ωB97M-V/SMD//B3LYP-D4 predicts that the first transition state in the aqueous oxidation of the Si-Ge bond of Si(OH)3-Ge(SiH3)3 (a cluster model of SiGe) by peracetic acid (3 further explicit waters, etchant at 1 mol/L, multistep oxidation; at this point: Si-O forms and H transfer) has a Si-Ge Wiberg bond order (bond to the leaving group) of 0.83, an intrinsic atomic orbital charge on the central Si of 1.58 e, an intrinsic atomic orbital charge on the leaving Ge of -0.38 e and a Si-O Wiberg bond order (forming bond) of 0.23. ωB97M-V/SMD//B3LYP-D4 gives the first intermediate of aqueous H2SO5-driven oxidation of the Si-Ge bond of SiH(OH)2-GeH3, a SiGe cluster model (3 further explicit waters, etchant at 1 mol/L, its parts already together, multistep oxidation; at this point: adduct) a Si-Ge Wiberg bond order (bond to the leaving group) of 0.90, an intrinsic atomic orbital charge on the central Si of 1.21 e and an intrinsic atomic orbital charge on the leaving Ge of 0.18 e.